DFT results

Compound & Symmetry & Theory & Remark & ΔEf [eV atom⁻¹] & experiment \\
\hline
ScTa2Ga4 & I4/mmm & MACE-MPA-0 (machine-learned potential) & - & -0.35 & - \\
NaLa2Se3 & P-3m1 & DFT-PBEsol & - & -1.81 & - \\
PdAu3Sn6 & P3m1 & rVV10 & doubtful: it includes the strain energy of another functional's geometry & -0.17 & - \\
TiIr2Ge & Fm-3m & vdW-DF2 & - & -0.31 & - \\
VSn3S2Se6 & P3m1 & N12 & doubtful: it includes the strain energy of another functional's geometry & -0.35 & - \\
Sc4SiPS2 & Cccm & PET-OMat-S (machine-learned potential) & - & -1.53 & - \\
Co5Cu3 & R-3m & DFT (LDA) & doubtful: it includes the strain energy of another functional's geometry & 0.15 & - \\
FeAlGe & P4/nmm & SevenNet-0 (machine-learned potential) & - & -0.31 & - \\
PbTaNO2 & Imma & DFT-r2SCAN & - & -1.81 & - \\
AcCd2BiO6 & R3 & DFT-r2SCAN & - & -1.79 & - \\
CsTaCl6 & C2/m & DFT-PBEsol & - & -1.61 & CsTaCl6 (phase not stated): formation enthalpy -1.8267 eV/atom (single crystal, 298 K) \\
PuGe3 & P4/mmm & DFT-PBEsol & - & -0.58 & - \\